First-principles data

Formula & Space group & System & Functional & Result \\
\hline
MgCuZnO3 & P3m1 & - & DFT (PBEsol) & density 4.807 g/cm^3; mean nearest-neighbour distance 1.949 Å; cell parameter a 3.212 Å; unit cell dimension c 7.779 Å; average nearest-neighbor distance at the 4-coordinate Cu site 1.956 Å \\
TiZrPb$_{2}$O$_{6}$ & #99 & - & r2SCAN meta-GGA & density 7.833 g/cm^3; mean nearest-neighbour distance 2.043 Å; cell parameter a 5.658 Å; unit cell dimension c 4.301 Å; minimum distance from Pb to any other atom 2.526 Å \\
Al$_{6}$AuCo & #187 & - & DFT (PBE) & density 5.432 g/cm^3; mean nearest-neighbour distance 2.481 Å; cell parameter a 4.328 Å; unit cell dimension c 7.873 Å; average nearest-neighbor distance at the 11-coordinate Au site 2.760 Å \\
Ti$_{2}$FeTe$_{3}$Se & #8 & - & DFT (PBEsol) & density 7.010 g/cm^3; mean nearest-neighbour distance 2.549 Å; cell parameter a 13.67 Å; b lattice parameter 3.630 Å; unit cell dimension c 6.630 Å; conventional unit cell angle β 117.9 degrees \\
Al$_{7}$As$_{6}$Sb & #160 & - & DFT (PBEsol) & density 3.805 g/cm^3; mean nearest-neighbour distance 2.468 Å; cell parameter a 4.062 Å; unit cell dimension c 69.66 Å; average nearest-neighbor distance at the 4-coordinate Al site 2.489 Å \\
CaAg2ZrTe4 & Cmm2 & - & DFT (PBE) & density 6.142 g/cm^3; mean nearest-neighbour distance 2.884 Å; cell parameter a 9.630 Å; b lattice parameter 9.993 Å; unit cell dimension c 4.818 Å; average nearest-neighbor distance at the 10-coordinate Ca site 3.332 Å \\
cubic GaMo$_{4}$Se$_{8}$ & - & biaxially strained by -1.6% in the (001) plane & DFT (PBEsol) & density 7.077 g/cm^3; mean nearest-neighbour distance 2.432 Å; shortest Se–X distance (X in the first shell) 2.404 Å; longest Se bond length in the first coordination shell 2.709 Å; lattice strain perpendicular to the (001) planes 1.385 % \\
Ti2Pt3SSe9 & P3m1 & - & PBE+D3(BJ) & density 7.754 g/cm^3; mean nearest-neighbour distance 2.519 Å; cell parameter a 3.665 Å; unit cell dimension c 26.21 Å; average nearest-neighbor distance at the 6-coordinate Ti site 2.558 Å \\